Simulation summary

- Ge2SiS6 (space group Fdd2, orthorhombic): r2SCAN+rVV10 enthalpy of formation -0.51 eV per atom
- InAlSe2S (space group Pnma, orthorhombic): r2SCAN+rVV10 enthalpy of formation -0.89 eV per atom
- Ca4Mg3FeSi8O24 (space group P1): r2SCAN+U enthalpy of formation -3.19 eV per atom
- Fe2GeO5 (space group P42/mbc, tetragonal): HSE06 enthalpy of formation -1.66 eV per atom
- Ag2SiO3(O2) (space group P21): r2SCAN enthalpy of formation -1.12 eV per atom
- SrCaMoTe4 (space group P-1, triclinic): r2SCAN enthalpy of formation -0.99 eV per atom
- VNiB (space group Pnma, orthorhombic): r2SCAN enthalpy of formation -0.58 eV per atom
- MnFeO2(OH) (space group Pmmn): r2SCAN+U+rVV10 enthalpy of formation -1.54 eV per atom
- Co6Ni4Pd3Cu11 (space group P4mm, tetragonal): r2SCAN enthalpy of formation -0.03 eV per atom
- SrLa2NiTe5 (space group Cm): r2SCAN enthalpy of formation -1.44 eV per atom
- GaSiO2 (space group C2, monoclinic): r2SCAN enthalpy of formation -2.20 eV per atom
- Cd3MnFe4Ga4S16 (space group P-42m): r2SCAN enthalpy of formation -0.72 eV per atom
- Fe3Co2Al3 (space group R3m, rhombohedral): r2SCAN enthalpy of formation -0.25 eV per atom
- FeSc3O6 (space group Pna21, orthorhombic): r2SCAN+U enthalpy of formation -3.34 eV per atom
- V8GaC4 (space group C2/m): r2SCAN enthalpy of formation -0.54 eV per atom
- Ga2TeF4 (space group C2/c, monoclinic): r2SCAN+rVV10 enthalpy of formation -2.27 eV per atom
- CaPt5In2 (space group I4/mmm, tetragonal): r2SCAN enthalpy of formation -0.58 eV per atom
- Sc2SnTe5 (space group C2/m): r2SCAN+rVV10 enthalpy of formation -0.91 eV per atom
- lithiated spinel LiTiO2: r2SCAN enthalpy of formation -2.83 eV per atom
- MoSbS4 (space group P1, triclinic): r2SCAN+rVV10 enthalpy of formation -0.57 eV per atom
- LaScC2 (space group C2/m, monoclinic): r2SCAN+rVV10 enthalpy of formation -0.44 eV per atom
- Mn3Co4Ge (space group I4/mmm, tetragonal): r2SCAN enthalpy of formation -0.19 eV per atom
- SrW2O7 (space group P-1, triclinic), without spin polarization: r2SCAN enthalpy of formation -2.63 eV per atom
- YInW2N6 (space group I-4m2, tetragonal): r2SCAN enthalpy of formation -0.65 eV per atom
- MnPt2AsF3 (space group P-1, triclinic): r2SCAN+rVV10 enthalpy of formation -1.70 eV per atom
- Co2PdAl4 (space group I4/mmm, tetragonal): r2SCAN enthalpy of formation -0.48 eV per atom
- TlAgBiF6 (space group Cmmm, orthorhombic): r2SCAN enthalpy of formation -2.06 eV per atom
- PbAuScO5 (space group P4212), no spin: r2SCAN+rVV10 enthalpy of formation -1.63 eV per atom
- Fe4CoB3 (space group Fmm2): r2SCAN enthalpy of formation -0.20 eV per atom
- K3(ClO4)2Cl (space group P3m1, trigonal), without spin polarization: r2SCAN enthalpy of formation -0.90 eV per atom
- Sr3RuO5 (space group P4/mbm, tetragonal): HSE06 enthalpy of formation -2.29 eV per atom
- AlSiCN (space group Pna21, orthorhombic): r2SCAN enthalpy of formation -0.84 eV per atom